First-principles data

ordered Hf₀.₅Zr₀.₅O₂ (P1̄), interstitial Na atom (Naᵢ), alloy with ordered site occupancies by HSE → distance from the Na atom to its nearest neighbour, O (charge +1) 2.04 Å, distance from the Na atom to its nearest neighbour, O (charge 0) 2.05 Å